Computed values

At the r²SCAN level, CeFeSi in P4/nmm shows a density of 6.58 g/cm³, an E_compound − E_competing phases of 22 meV per atom, a cohesive energy of the solid of 4.91 eV/atom and a N(E_F) of 0.92 per eV per atom.
According to r2SCAN+U, GeVO3 in R-3 has a density of 5.63 g/cm³ and an E_compound − E_competing phases of 76 meV per atom.
According to GGA-PBE, Cu5Si2S7 in C2 has a density of 3.92 g/cm³, a cohesive energy of the solid of 3.78 eV/atom and a N(E_F) of 0.30 per eV per atom. Experimentally, Cu5Si2S7 (monoclinic) has a density of 4.1 g/cm³.
At the r2SCAN+rVV10 level, La5NiSe4 in R-3m shows a density of 6.41 g/cm³, an E_compound − E_competing phases of 39 meV per atom, a cohesive energy of the solid of 5.52 eV/atom and a N(E_F) of 0.59 per eV per atom.